- Mg on Zr's site in a stack of monoclinic ZrO2(010) between TiN(001) electrodes with 5.5 more O per nm², 3.2 Å from the electrode's outer plane at interface 1, in the monoclinic ZrO2, at a site bonded to 7 O, 9.2×10¹³ per cm²: r2SCAN (remark: one site in one model) electrons donated by the defect to the electrode (Bader) -0.87, nearest-neighbor distance of the Mg atom, to O 1.99 Å, Bader charge on Mg 1.77 e
- an O vacancy in a stack of monoclinic HfO2(010) between TiN(001) electrodes, 4.4 Å from the electrode's outer plane at interface 2, in the monoclinic HfO2, at a site bonded to 4 Hf, 9.4×10¹³ per cm²: r2SCAN (remark: one site in one model) electrons donated by the defect to the electrode (Bader) 0.00, minimum Hf–Hf separation across the vacancy 3.08 Å
- O site occupied by H in a stack of amorphous HfO2 between two W(110) contacts with an extra 6.2 O per nm², 1.3 Å from the outermost electrode layer at interface 1, site with 1 Hf + 2 W nearest neighbours, areal density 8.8×10¹³ cm⁻²: HSE06 (remark: one site in one model) electrons donated by the defect to the electrode (Bader) 0.57, Bader charge on H -0.54 e
- O vacancy in a stack of orthorhombic Hf0.5Zr0.5O2 between TiN(111) electrodes, orthorhombic Hf0.5Zr0.5O2 side of interface 2, 3.6 Å from the outer electrode plane, site with 2 Hf and 1 Zr nearest neighbors, sheet density 6.3×10¹³ cm⁻²: HSE06 (remark: one site in one model; includes a false magnetism of the electrode) electrons donated by the defect to the electrode (Bader) 0.04, separation of the closest Hf–Zr pair of neighbours across the vacancy 3.44 Å